{"formula": "cubic nickel ditelluride (NiTe2)", "sg": "#205", "xc": "r2SCAN meta-GGA", "isotropic shear modulus μ (Hill approximation) [GPa]": 37.09, "aggregate Young's modulus Y (VRH) [GPa]": 96.64, "elastic constant C11 [GPa]": 132.8, "elastic constant C12 [GPa]": 56.09, "elastic constant C44 [GPa]": 36.26, "Poisson's ratio (Voigt–Reuss–Hill average)": 0.303}
{"formula": "orthorhombic In5As3O3", "sg": "#25", "xc": "SevenNet-l3i5 (machine-learned potential)", "isotropic shear modulus μ (Hill approximation) [GPa]": 12.82, "aggregate Young's modulus Y (VRH) [GPa]": 34.19, "maximum zone-centre phonon frequency ω_max of the modelled cell [1/cm]": 692.8, "Poisson's ratio (Voigt–Reuss–Hill average)": 0.334, "polycrystalline longitudinal elastic wave velocity v_l [km/s]": 3.265, "transverse acoustic velocity v_T in polycrystalline form [km/s]": 1.632}
{"formula": "tetragonal Zn4Pt3Pd", "sg": "#123", "xc": "PET-OMAD-S (machine-learned potential)", "isotropic shear modulus μ (Hill approximation) [GPa]": 65.86, "aggregate Young's modulus Y (VRH) [GPa]": 175.8, "elastic constant C11 [GPa]": 284.8, "elastic constant C12 [GPa]": 107.7, "elastic constant C13 [GPa]": 149.5, "elastic constant C33 [GPa]": 214.9}
{"formula": "triclinic Pb3Sn5O12", "sg": "#1", "xc": "DFT (PBEsol)", "isotropic shear modulus μ (Hill approximation) [GPa]": 40.70, "aggregate Young's modulus Y (VRH) [GPa]": 105.2, "maximum zone-centre phonon frequency ω_max of the modelled cell [1/cm]": 603.2, "alloy formation enthalpy from the P21/c parent compounds Pb2O3 and Sn2O3 [meV per atom]": 56.57, "Poisson's ratio (Voigt–Reuss–Hill average)": 0.292, "polycrystalline longitudinal elastic wave velocity v_l [km/s]": 4.162}
{"formula": "tetragonal CoFeNb10", "sg": "#139", "xc": "PET-OMat-S (machine-learned potential)", "isotropic shear modulus μ (Hill approximation) [GPa]": 25.84, "aggregate Young's modulus Y (VRH) [GPa]": 73.97, "maximum zone-centre phonon frequency ω_max of the modelled cell [1/cm]": 235.3, "alloy formation enthalpy from the P4/mmm parent compounds Nb5Fe and Nb5Co [meV per atom]": 3.357, "Poisson's ratio (Voigt–Reuss–Hill average)": 0.431, "polycrystalline longitudinal elastic wave velocity v_l [km/s]": 5.030}
{"formula": "monoclinic Pd2ScCd2", "sg": "#12", "xc": "MACE-MPA-0 (machine-learned potential)", "remark": "doubtful: the cell is unstable against strain in DFT", "isotropic shear modulus μ (Hill approximation) [GPa]": 18.19, "aggregate Young's modulus Y (VRH) [GPa]": 50.89, "Poisson's ratio (Voigt–Reuss–Hill average)": 0.399, "polycrystalline longitudinal elastic wave velocity v_l [km/s]": 3.528, "transverse acoustic velocity v_T in polycrystalline form [km/s]": 1.448, "Debye temperature from elastic constants [K]": 184.6}
{"formula": "cubic InSc2Mg", "sg": "#225", "xc": "PET-OMAD-S (machine-learned potential)", "isotropic shear modulus μ (Hill approximation) [GPa]": 25.48, "aggregate Young's modulus Y (VRH) [GPa]": 66.89, "elastic constant C11 [GPa]": 66.20, "elastic constant C12 [GPa]": 56.09, "elastic constant C44 [GPa]": 62.77, "Poisson's ratio (Voigt–Reuss–Hill average)": 0.312}
{"formula": "tetragonal BeSiP2", "sg": "#122", "xc": "DFT (PBEsol)", "isotropic shear modulus μ (Hill approximation) [GPa]": 70.46, "aggregate Young's modulus Y (VRH) [GPa]": 170.5, "elastic constant C11 [GPa]": 166.9, "elastic constant C12 [GPa]": 61.78, "elastic constant C13 [GPa]": 63.54}
{"formula": "tetragonal MoCs2Cl5", "sg": "#123", "xc": "DFT (PBEsol)", "remark": "not the ground state", "isotropic shear modulus μ (Hill approximation) [GPa]": 8.44, "aggregate Young's modulus Y (VRH) [GPa]": 20.96, "elastic constant C11 [GPa]": 19.81, "elastic constant C12 [GPa]": 2.98, "elastic constant C13 [GPa]": 7.58, "elastic constant C33 [GPa]": 67.27}
{"formula": "IrPt2Al2", "sg": "P-3m1", "xc": "PET-OMAD-S (machine-learned potential)", "isotropic shear modulus μ (Hill approximation) [GPa]": 77.71, "aggregate Young's modulus Y (VRH) [GPa]": 205.5, "elastic constant C11 [GPa]": 311.4, "elastic constant C12 [GPa]": 144.6, "elastic constant C13 [GPa]": 133.2, "elastic constant C33 [GPa]": 292.2}
{"formula": "monoclinic Sc2AsPSe8", "sg": "#5", "xc": "r2SCAN+D3(BJ)", "isotropic shear modulus μ (Hill approximation) [GPa]": 18.01, "aggregate Young's modulus Y (VRH) [GPa]": 45.69, "Poisson's ratio (Voigt–Reuss–Hill average)": 0.269, "polycrystalline longitudinal elastic wave velocity v_l [km/s]": 3.546, "transverse acoustic velocity v_T in polycrystalline form [km/s]": 1.995}
{"formula": "orthorhombic Ca2SbF", "sg": "#59", "xc": "PET-MAD-S 1.6 (machine-learned potential)", "isotropic shear modulus μ (Hill approximation) [GPa]": 24.38, "aggregate Young's modulus Y (VRH) [GPa]": 61.82, "Poisson's ratio (Voigt–Reuss–Hill average)": 0.268, "polycrystalline longitudinal elastic wave velocity v_l [km/s]": 4.622, "transverse acoustic velocity v_T in polycrystalline form [km/s]": 2.602, "Debye temperature from elastic constants [K]": 292.9}
{"formula": "orthorhombic Al3Ga2InSb6", "sg": "#25", "xc": "PET-OMAD-S (machine-learned potential)", "isotropic shear modulus μ (Hill approximation) [GPa]": 26.19, "aggregate Young's modulus Y (VRH) [GPa]": 66.65, "Poisson's ratio (Voigt–Reuss–Hill average)": 0.272, "H_V (empirical estimate) [GPa]": 3.955, "polycrystalline longitudinal elastic wave velocity v_l [km/s]": 4.110, "transverse acoustic velocity v_T in polycrystalline form [km/s]": 2.300}
{"formula": "CdHg3S2Te2", "sg": "R3m", "xc": "PET-MAD-S 1.6 (machine-learned potential)", "isotropic shear modulus μ (Hill approximation) [GPa]": 10.40, "aggregate Young's modulus Y (VRH) [GPa]": 28.86, "elastic constant C11 [GPa]": 64.74, "elastic constant C12 [GPa]": 32.40, "elastic constant C13 [GPa]": 29.28, "elastic constant C33 [GPa]": 74.23}
{"formula": "cubic RhKCs2H6", "sg": "#225", "xc": "MACE-MPA-0 (machine-learned potential)", "isotropic shear modulus μ (Hill approximation) [GPa]": 12.47, "aggregate Young's modulus Y (VRH) [GPa]": 32.76, "elastic constant C11 [GPa]": 41.28, "elastic constant C12 [GPa]": 23.27, "elastic constant C44 [GPa]": 15.51, "Poisson's ratio (Voigt–Reuss–Hill average)": 0.314}
{"formula": "tetragonal SnCu2MgTe4", "sg": "#82", "xc": "PET-MAD-S 1.6 (machine-learned potential)", "isotropic shear modulus μ (Hill approximation) [GPa]": 16.82, "aggregate Young's modulus Y (VRH) [GPa]": 44.92, "elastic constant C11 [GPa]": 58.46, "elastic constant C12 [GPa]": 38.62, "elastic constant C13 [GPa]": 39.15, "elastic constant C33 [GPa]": 57.53}